Computed values

Crystal, Space group, Functional, Result
monoclinic La11Ni4Sn6, C2/m, r2SCAN, enthalpy of formation -0.7 eV per atom
cubic Ag6Cu6Sb4SeS12, I-43m, r2SCAN, enthalpy of formation -0.3 eV per atom
monoclinic PbCuP2O7, P2_1/c, r2SCAN+U, enthalpy of formation -2.1 eV per atom
Lu5Re2O12, C2/m, r2SCAN, electric field gradient Vzz at Re 21.2 ×10²¹ V/m²; EFG asymmetry (Re) 0.58; magnitude of the Re quadrupole coupling constant 995 MHz; highest ν_NQR(Re) 282 MHz
PuSe, R-3m, r2SCAN, CIE 1976 lightness 66; CIE 1976 a* coordinate 10; CIELAB b* 21; CIELAB chroma C* 24
monoclinic (H3O)Nd(SO4)2, P2_1/c, r2SCAN+rVV10, me* along b 2.8 m_0; electron effective mass at 8° from c* 5.4 m_0; electron m* at 8° relative to the a axis 18 m_0
monoclinic K2LaSbTe4, P2/m, r2SCAN+rVV10, me* along b 0.15 m_0; electron m* at 6° relative to the a axis 0.41 m_0; electron effective mass at 6° from c* 0.67 m_0
triclinic RbP15, P-1, HSE06, computed band gap Eg 2.0 eV
orthorhombic Zr2NiRh, Amm2, r2SCAN, CIE 1976 lightness 78; CIE 1976 a* coordinate 1; CIELAB b* 4; CIELAB chroma C* 4
Fe3Al, Immm, r2SCAN, CIE 1976 lightness 79; CIE 1976 a* coordinate -1; CIELAB b* 5; CIELAB chroma C* 5
rhombohedral ZnNi3O7, R-3, r2SCAN+U, electron DOS effective mass 5.5 m_0; NC (300 K) 3.2e+20 cm⁻³; energy offset of the second conduction band from the first 0.01 eV; hole effective mass 28 m_0; density of states effective mass of holes 30 m_0; effective density of states in the valence band at room temperature 4.1e+21 cm⁻³
tetragonal Ti3MoZn2, P4/mmm, r2SCAN, Ti–Mo nearest-neighbor distance 2.69 Å; Ti–Zn nearest-neighbor distance 2.75 Å
cubic MnPdPtAl, F-43m, r2SCAN, Mn 3d PDOS at EF (states/eV/Mn atom) 0.19; Pd 4d PDOS at EF (states/eV/Pd atom) 0.22; Pt 5d PDOS at EF (states/eV/Pt atom) 0.28; Al 3p PDOS at EF (states/eV/Al atom) 0.37
tetragonal NiPdZnAl, P4mm, r2SCAN, Al 3p orbital occupancy per atom 2.5; centre of gravity of the occupied Al 3p states with respect to the Fermi energy -4.38 eV
monoclinic LaGa3, C2/m, r2SCAN, 450 nm reflectance 57 %; 550 nm reflectance 56 %; 633 nm reflectance 56 %; 650 nm reflectance 56 %
monoclinic AcBeZrN3, P2_1/m, r2SCAN, enthalpy of formation -1.5 eV per atom